Calculated properties

1. rock-salt magnesium monoxide, Cu replacing Mg: DD-RSH-CAM (remark: this method missed its lab check on levels) free-to-bound emission linewidth at room temperature (hole capture in charge state -1) 0.82 eV
2. α-tin(II) oxide, H replacing O: HSE06 (remark: a further charge may be stable; this method missed its lab check) most positive stable charge state 1 e, lowest stable defect charge state 0.00 e
3. wurtzite AlN (P63mc), C on N's site, net spin 0 μB at charge +3 and 1 μB at charge +2: HISS (remark: one charge is never the lowest (negative U); a lower electronic state was found; the spin is unsure; such barriers missed their lab check, and real ones can be far lower) classical barrier for hole capture at charge state +2 (configuration-coordinate diagram) 0.07 eV, Marcus barrier for hole capture in charge state +2 0.06 eV
4. gaseous PhSH, name: benzenethiol: binary-encounter-Bethe (BEB) theory on Hartree-Fock orbitals with an ωB97M-V threshold (remark: not checked against measurements) peak position of the electron-impact ionization cross section 71 eV
5. gas-phase reaction MnCl(CO)5 → MnCl(CO)4 + CO: a collision-limit estimate on ωB97M-V//PBE0-D3(BJ) (remark: not checked against measurements) upper-limit estimate of log10(k_∞ / s⁻¹) at T = 200 °C 6.9, upper-limit estimate of log10(k_∞ / s⁻¹) at T = 300 °C 8.9, upper-limit estimate of log10(k_∞ / s⁻¹) at T = 400 °C 10.3
6. polar orthorhombic (Pca21) Hf₀.₅Zr₀.₅O₂ with Mg on 3.12% of the cation sites and W on 3.12% of the cation sites, stress-free, one quasi-random Hf15Zr15MgWO64 cell, single domain, axis 1 the long one and 3 along the polarization as counted from fluorite: r2SCAN+rVV10 (remark: not checked against measurements) piezoelectric charge constant d33 -2.4 pm/V, piezoelectric charge constant d31 -4.1 pm/V, piezoelectric charge constant d32 -2.2 pm/V, piezoelectric charge constant d15 -3.6 pm/V, piezoelectric charge constant d24 7.4 pm/V, d33,f of a substrate-clamped film along the c axis -4.22 pm/V
7. CH₃N(a) → CH₂N(a) + H(a) on the Co(0001) facet: harmonic transition-state theory on rev-vdW-DF2 (remark: this method missed its lab check on barriers) log10 k_f(200 °C) in s⁻¹ 6.3, log10 k_f(300 °C) in s⁻¹ 7.4, log10 k_f(400 °C) in s⁻¹ 8.2, log10 of the reverse rate constant in s⁻¹ at 300 °C, per site at unit coverages 7.5
8. bare TiN(100) versus amorphous Si3N4 with 4.3 NH2 and 4.3 NH per nm², initial uptake of (1-ethyl-1,4-cyclohexadiene)(ethylbenzene)ruthenium after the inhibitor 3-hexyne (100 Pa; a layer with a one-molecule gap in each cell wherever it stays), precursor at 10 Pa: transition-state theory on rev-vdW-DF2//r2SCAN+rVV10 (no better than guessing on published processes) (remark: this method missed its lab check on sticking probabilities; first steps on ideal surfaces, not a film's selectivity; one patch of a glass that a learned potential made; the limits are for a further step that takes 1 s or no time; the slab has a lower form; this approach missed its lab check on selectivity; uptake on Si3N4 is rough; uptake on TiN(100) is rough) lower bound of log10 of the TiN(100)-to-Si₃N₄ uptake-rate ratio at 150 °C 5.5, lower bound of log10 of the TiN(100)-to-Si₃N₄ uptake-rate ratio at 250 °C 4.7, lower bound of log10 of the TiN(100)-to-Si₃N₄ uptake-rate ratio at 350 °C -4.7, upper bound of the log10 uptake-rate ratio of TiN(100) to Si₃N₄ at 150 °C 11.6, upper bound of the log10 uptake-rate ratio of TiN(100) to Si₃N₄ at 250 °C 8.9, upper bound of the log10 uptake-rate ratio of TiN(100) to Si₃N₄ at 350 °C -1.8
9. gaseous AsF2⁻, singlet, anion of: arsenic difluoride: ωB97M-V//ωB97X-D3(BJ) E(triplet) − E(singlet) 0.39 eV
10. amorphous In-Ga-Zn oxide (In:Ga:Zn = 2:1:3), interstitial H (charge 0; as H on metal; nearest metals Zn at 1.7 Å, In at 2.0 Å, Zn at 2.8 Å, Zn at 2.9 Å and Zn at 3.0 Å): HSE06 on r2SCAN geometries (remark: not checked against measurements; a learned potential made the glass; the structure isn't a minimum in HSE06; this form is never the stable one in HSE06) standard deviation of the full EPR spectrum due to In, Ga and H hyperfine splittings 22.7 mT, square root of the second central moment of the full EPR spectrum due to In, Ga and H hyperfine interactions without the nucleus contributing most 15.0 mT, effective fraction of the ~160-atom cell over which the spin is delocalised (participation ratio) 0.047
11. single adatom of Co on Cu(100) with one quarter of its top-layer sites taken by In: r2SCAN+rVV10 (remark: this method missed its lab check on metal adatoms; the adatom is metastable, as it's lower once it enters or rearranges the surface; the added element's arrangement is assumed) E_b of the adatom relative to the free atom (negative = bound) -3.233 eV
12. reaction Ti(N(CH3)2)2(NH2)(Cp)* → Ti(N(CH3)2)2Cp(NH)* + H* on N/Ti-terminated TiN(100): rev-vdW-DF2 (remark: this method puts whole depositions too far uphill) energy change of the surface reaction, each species adsorbed on its own 0.43 eV
13. an isolated pair of neutral Sr and Hf atoms, lowest electronic state found, relative to the separate atoms: scalar-relativistic LDA (remark: not checked against measurements; lacks spin-orbit coupling, which matters here) interaction energy at a separation of 1.1 Å 140.6 eV, interaction energy at a separation of 1.2 Å 92.25 eV, interaction energy at a separation of 1.3 Å 60.83 eV, interaction energy at a separation of 1.4 Å 40.25 eV, interaction energy at a separation of 1.5 Å 26.67 eV, interaction energy at a separation of 1.6 Å 17.64 eV
14. lanthanum and scandium co-doped monoclinic HfO₂ (P21/c) on 3.12% and 3.12% of cation sites respectively, with 1.56% of O sites vacant for charge compensation, stress-free, one quasi-random Hf30LaScO63 cell: LDA (remark: not checked against measurements) theoretical bandgap (counting any defect levels) 3.5 eV
15. single gas-phase pair of neutral C and N atoms, lowest electronic state found, classical scattering by the repulsive part of the potential, C striking N at rest, by laboratory energy: scalar-relativistic r2SCAN (remark: not checked against measurements) nuclear stopping cross-section ε_n at an incident energy of 186 eV 105 eV Å², nuclear stopping cross-section ε_n at an incident energy of 557 eV 161 eV Å², nuclear stopping cross-section ε_n at an incident energy of 1857 eV 188 eV Å², nuclear stopping cross-section ε_n at an incident energy of 5572 eV 184 eV Å²
16. zinc-blende GeSi, P replacing Ge: r2SCAN with HSE06 band edges (remark: not converged with the cell's size; this method missed its lab check) (+/0) donor level above the valence band 1.03 eV, (+/0) donor level below the conduction band 0.06 eV